Computed values

Task: estimate the rev-vdW-DF2 result for Cu2InSnSb2 [R3m] (in the Au2InSnSb2 lattice).
Answer: density of states within about 0.2 eV of the Fermi level 0.561 states/eV per atom